Calculated properties

## Hf3Al on amorphous HfO2
r2SCAN results
remark: a learned potential made the glass; this method failed a lab check: effective work function on HfO₂
Φm,eff: 3.53 eV

## HfSiO₄ with an Au₃Sr metal gate
r2SCAN results
remark: a learned potential made the glass; this method failed a lab check: effective work function on HfO₂
Φm,eff: 3.77 eV